First-principles data

La3Mg3Ni2Ga in P-62m was studied in PBEsol, where its net magnetic moment equals 0.00 μB per atom. Within r²SCAN+rVV10, AgPb3BiTe5 in Cm is found to have a net magnetic moment of 0.00 μB per atom. Within r2SCAN, ThBPO3N2 in P21/c is found to have a net magnetic moment of 0.00 μB per atom. Mn23B2C4 in Imm2 was studied in r2SCAN (remark: the magnetic order is undecided), where its net magnetic moment equals 0.02 μB per atom. YPt2Cu7Au3 in Imm2 was studied in r2SCAN, where its net magnetic moment equals 0.00 μB per atom. Ra3Ge4Se in I4/mcm was studied in r2SCAN, where its net magnetic moment equals 0.00 μB per atom. Within r²SCAN+rVV10, Sc3IrS6 in Fdd2 is found to have a net magnetic moment of 0.00 μB per atom. Ba4Cu3O7 in P42/mmc was studied in r²SCAN+U, where its net magnetic moment equals 0.00 μB per atom. Within r²SCAN+U+rVV10, LiCuO2 in P21/c is found to have a net magnetic moment of 0.00 μB per atom. ordered BeTe0.5Se0.5 in Cmmm was studied in r²SCAN+rVV10, where its net magnetic moment equals 0.00 μB per atom. Within r²SCAN+rVV10, LiSc2Zr3Pt4AuPb2Sn3 in I-4m2 is found to have a net magnetic moment of 0.00 μB per atom. YTi7N8 in Fm-3m was studied in r2SCAN, where its net magnetic moment equals 0.00 μB per atom. Hf3Pb2C2 in R-3m was studied in r2SCAN, where its net magnetic moment equals 0.00 μB per atom. Within r2SCAN, Co3Pd in P63/mmc is found to have a net magnetic moment of 1.50 μB per atom. Within r2SCAN, PdAg4Au7 in P2/m is found to have a net magnetic moment of 0.00 μB per atom. Within r²SCAN0, TlMg15ScSi7O32 in Cm is found to have a net magnetic moment of 0.00 μB per atom.